Computed values

formula & space group & system & method & remark & result \\
\hline
bixbyite In2O3 & Ia-3 & N on O's site next to Si on In's site, charge +3, spin 1/2, on the In site with 6 O at a mean 2.19 Å, about C1 symmetry, nucleus: O with 1 N at 1.36 Å and 2 In at 2.31 to 2.35 Å, 1.36 Å from the atom with the most spin & DD-PBE0 on HSE06 geometries & - & Fermi contact hyperfine coupling a$_{iso}$ of ¹⁷O -20.5 MHz; axial component of the ¹⁷O hyperfine tensor, (A∥ − A$_{iso}$)/2 -35.6 MHz; ¹⁷O quadrupolar coupling constant C$_Q$ -11.4 MHz; Voronoi spin population of the atom 0.197 electrons \\
alpha-quartz SiO$_2$ & - & complex formed by As substituting for Si and Al substituting for Si, charge -1, spin 1/2, about C1 symmetry, nucleus: O with 1 Si at 1.61 Å and 1 As at 1.85 Å, 1.85 Å from the atom with the most spin & r2SCAN on HSE06 geometries & this charge is never the stable one; in a test radical the isotropic part was over 25% off the all-electron value & Fermi contact hyperfine coupling a$_{iso}$ of ¹⁷O -147 MHz; axial component of the ¹⁷O hyperfine tensor, (A∥ − A$_{iso}$)/2 -37.3 MHz \\
Si$_2$N$_2$O & Cmc2$_1$, orthorhombic & oxygen divacancy, charge -1, spin 1/2, about Cs symmetry, nucleus: O with 2 Si at 1.63 Å, 3.62 Å from the atom with the most spin & PBEsol on HSE06 geometries & - & Fermi contact hyperfine coupling a$_{iso}$ of ¹⁷O -2.88 MHz; axial component of the ¹⁷O hyperfine tensor, (A∥ − A$_{iso}$)/2 -0.58 MHz; ¹⁷O quadrupolar coupling constant C$_Q$ -4.84 MHz; Voronoi spin population of the atom 0.006 electrons \\
monoclinic HfO$_2$ & P2$_1$/c, monoclinic & complex formed by a H interstitial and Si substituting for Hf, charge 0, spin 1/2, about C1 symmetry, nucleus: O with 1 Si at 1.67 Å and 2 Hf at 2.13 to 2.18 Å, 1.67 Å from the atom with the most spin & r2SCAN on HSE06 geometries & this charge is never the stable one; in a test radical the isotropic part was over 25% off the all-electron value & Fermi contact hyperfine coupling a$_{iso}$ of ¹⁷O -59.0 MHz; axial component of the ¹⁷O hyperfine tensor, (A∥ − A$_{iso}$)/2 -13.1 MHz \\
monoclinic ZrO$_2$ & - & As substituting for O, charge 0, spin 1/2, on the O site with 3 Zr at a mean 2.09 Å, about C1 symmetry, nucleus: O with 4 Zr at 2.10 to 2.35 Å, 2.88 Å from the atom with the most spin & PBEsol on HSE06 geometries & this charge is never the stable one & Fermi contact hyperfine coupling a$_{iso}$ of ¹⁷O -7.78 MHz; axial component of the ¹⁷O hyperfine tensor, (A∥ − A$_{iso}$)/2 -2.06 MHz; ¹⁷O quadrupolar coupling constant C$_Q$ -1.05 MHz; Voronoi spin population of the atom 0.017 electrons \\
corundum (Al$_2$O$_3$) & - & complex formed by a vacant Al site and Si substituting for Al, charge -1, spin 1/2, about C1 symmetry, nucleus: O with 3 Al at 1.87 to 1.99 Å, with the most spin & hybrid DFT (HSE06) & - & Fermi contact hyperfine coupling a$_{iso}$ of ¹⁷O -53.5 MHz; axial component of the ¹⁷O hyperfine tensor, (A∥ − A$_{iso}$)/2 -124 MHz; ¹⁷O quadrupolar coupling constant C$_Q$ -13.1 MHz; quadrupole asymmetry parameter 0.21; Voronoi spin population of the atom 0.805 electrons; s-projected spin magnetization within the atom's PAW sphere 0.013 electrons \\
HfZrO4 & Pc & interstitial N, polar orthorhombic phase, Hf and Zr in alternate (001) planes, charge +2, spin 1/2, about C1 symmetry, nucleus: O with 2 Hf at 2.14 to 2.30 Å, 2 Zr at 2.20 to 2.21 Å and 1 N at 2.36 Å, 2.36 Å from the atom with the most spin & r2SCAN on HSE06 geometries & in a test radical the isotropic part was over 25% off the all-electron value & Fermi contact hyperfine coupling a$_{iso}$ of ¹⁷O -15.1 MHz; axial component of the ¹⁷O hyperfine tensor, (A∥ − A$_{iso}$)/2 -6.72 MHz \\
periclase (MgO) & - & vacant Mg site, charge +2, spin 2, about D4h symmetry, nucleus: O with 5 Mg at 2.13 to 2.25 Å, with the most spin, mean of 4 alike & DD-PBE0 on HSE06 geometries & HSE06, which gave the structure, may spread the hole too far & Fermi contact hyperfine coupling a$_{iso}$ of ¹⁷O -12.7 MHz; axial component of the ¹⁷O hyperfine tensor, (A∥ − A$_{iso}$)/2 -30.3 MHz; ¹⁷O quadrupolar coupling constant C$_Q$ -15.4 MHz; Voronoi spin population of the atom 0.827 electrons \\
β-Ga$_2$O$_3$ & C2/m, monoclinic & Ni substituting for Ga, charge -1, spin 1, on the Ga site with 6 O at a mean 2.00 Å, about Cs symmetry, nucleus: O with 2 Ga at 1.80 Å and 1 Ni at 2.01 Å, 2.01 Å from the atom with the most spin & r2SCAN on HSE06 geometries & in a test radical the isotropic part was over 25% off the all-electron value & Fermi contact hyperfine coupling a$_{iso}$ of ¹⁷O -31.4 MHz; axial component of the ¹⁷O hyperfine tensor, (A∥ − A$_{iso}$)/2 -3.62 MHz \\
cubic Y$_2$O$_3$ & - & N substituting for O, charge 0, spin 1/2, about C1 symmetry, nucleus: O with 4 Y at 2.26 to 2.33 Å, 3.04 Å from the atom with the most spin & DD-PBE0 on HSE06 geometries & - & Fermi contact hyperfine coupling a$_{iso}$ of ¹⁷O -8.69 MHz; axial component of the ¹⁷O hyperfine tensor, (A∥ − A$_{iso}$)/2 -4.49 MHz; ¹⁷O quadrupolar coupling constant C$_Q$ 0.65 MHz; Voronoi spin population of the atom 0.026 electrons \\
InGaZnO$_4$ & P2/m, monoclinic & Fe substituting for Ga, Ga and Zn ordered in rows, charge +1, spin 2, about Cs symmetry, nucleus: O with 1 Fe at 1.83 Å and 2 Zn at 2.00 Å, 1.83 Å from the atom with the most spin & r2SCAN on HSE06 geometries & in a test radical the isotropic part was over 25% off the all-electron value & Fermi contact hyperfine coupling a$_{iso}$ of ¹⁷O -15.8 MHz; axial component of the ¹⁷O hyperfine tensor, (A∥ − A$_{iso}$)/2 1.15 MHz \\
rutile (TiO$_2$) & - & Mg substituting for Ti, charge -1, spin 1/2, about Cs symmetry, nucleus: O with 3 Ti at 1.93 to 2.01 Å, 2.76 Å from the atom with the most spin, mean of 2 alike & PBEsol on HSE06 geometries & this charge is never the stable one & Fermi contact hyperfine coupling a$_{iso}$ of ¹⁷O -2.31 MHz; axial component of the ¹⁷O hyperfine tensor, (A∥ − A$_{iso}$)/2 -5.05 MHz; ¹⁷O quadrupolar coupling constant C$_Q$ 1.13 MHz; Voronoi spin population of the atom 0.031 electrons \\
wurtzite ZnO & P63mc & C on O's site, charge +1, spin 3/2, about C3v symmetry, nucleus: O with 4 Zn at 1.94 to 1.99 Å, 3.22 Å from the atom with the most spin, mean of 3 alike & r2SCAN on HSE06 geometries & this charge is never the stable one; in a test radical the isotropic part was over 25% off the all-electron value & Fermi contact hyperfine coupling a$_{iso}$ of ¹⁷O -4.80 MHz; axial component of the ¹⁷O hyperfine tensor, (A∥ − A$_{iso}$)/2 -3.04 MHz \\
rutile SnO$_2$ & P4$_2$/mnm, tetragonal & N substituting for O, charge 0, spin 1/2, about C2v symmetry, nucleus: O with 3 Sn at 2.06 to 2.07 Å, 2.93 Å from the atom with the most spin, mean of 4 alike, the lower in isotropic coupling's size of 2 such & hybrid DFT (HSE06) & - & Fermi contact hyperfine coupling a$_{iso}$ of ¹⁷O -0.14 MHz; axial component of the ¹⁷O hyperfine tensor, (A∥ − A$_{iso}$)/2 -1.55 MHz; ¹⁷O quadrupolar coupling constant C$_Q$ 6.51 MHz; quadrupole asymmetry parameter 0.14; Voronoi spin population of the atom 0.006 electrons; p contribution to the site's PAW-sphere spin magnetisation 0.005 electrons \\
diamond cubic Si & - & complex formed by an O interstitial and a N interstitial, charge 0, spin 1/2, about Cs symmetry, nucleus: O with 2 Si at 1.64 to 1.66 Å, part of the defect, 2.87 Å from the atom with the most spin & r2SCAN on HSE06 geometries & this charge is never the stable one; in a test radical the isotropic part was over 25% off the all-electron value & Fermi contact hyperfine coupling a$_{iso}$ of ¹⁷O -14.3 MHz; axial component of the ¹⁷O hyperfine tensor, (A∥ − A$_{iso}$)/2 -0.34 MHz \\